Simulation summary

Within a tunnelling model on HSE06 + spin-orbit coupling, substitutional P on Si site 3 (4 Ti and 2 Si neighbors) in layer 1 of the a-Ti0.50Si0.50/Si interface (sample 7) is found to have a log₁₀(ρ_c in Ω·cm²) of -9.07.
the Sb dopant occupying Si site 3 in the film of an a-Ti0.50(Si,Ge)0.50-on-Si0.5Ge0.5 contact (coordination 3 Ti + 1 Ge + 2 Si, sample 17) was studied in a tunnelling model on HSE06 + spin-orbit coupling, where its log₁₀(ρ_c in Ω·cm²) equals -8.75.
substitutional P on Si site 2 (1 Co and 4 Si neighbors) in layer 2 of the a-Co0.50Si0.50/Si interface (sample 1) was studied in a tunnelling model on HSE06 + spin-orbit coupling, where its log₁₀(ρ_c in Ω·cm²) equals -8.79.
Within a tunnelling model on r²SCAN (VASP, relaxed), Sb substituting for Ge in plane 4 (site 1, 4 Ge neighbors) at the a-Ti0.50Ge0.50/Ge interface, sample 1 is found to have a log₁₀(ρ_c in Ω·cm²) of -9.64.
Within a tunnelling model on HSE06 + spin-orbit coupling, wide sample 8 of an amorphous Ti0.50Si0.50 contact on Si with B at interstitial site 1 of the film (neighbours: 2 Ti, 4 Si) is found to have a log₁₀(ρ_c in Ω·cm²) of -8.60.
As for Si in plane 3 (site 4, with 4 Si as neighbours) at a contact of amorphous Ti0.50Si0.50 on Si, sample 26 was studied in a tunnelling model on HSE06 + spin-orbit coupling, where its log₁₀(ρ_c in Ω·cm²) equals -9.42.
Within a tunnelling model on r²SCAN (VASP, relaxed), the boron impurity in a cavity of the amorphous Ti0.50(Si,Ge)0.50 overlayer at its contact with the Si0.5Ge0.5 substrate (site 2, neighbouring 3 Ti, 2 Ge and 4 Si, sample 16) is found to have a log₁₀(ρ_c in Ω·cm²) of -9.16.
Within a tunnelling model on HSE06 + spin-orbit coupling, S for Ge in plane 1 (site 7, with 3 Ti, 2 Ge and 1 Si as neighbours) at a contact of amorphous Ti0.50(Si,Ge)0.50 on Si0.5Ge0.5, wide sample 3 is found to have a log₁₀(ρ_c in Ω·cm²) of -8.85.